We ran HSE06 on ordered Ga0.75Al0.25Sb0.5As0.5 [Amm2] (remark: doubtful: it includes the strain energy of another functional's geometry) and found that its enthalpy of mixing ΔH_mix from the Amm2 end members Ga3AlSb4 and Ga3AlAs4 is 36.81 meV per atom.